Calculated properties

## ordered Cd0.25Hg0.75Se [Pm-3m, cubic]
vdW-DF-cx results
remark: doubtful: the cell and its end members may not have kept one structure
energy of mixing from CdSe and HgSe in the Fm-3m structure: 2.930 meV/atom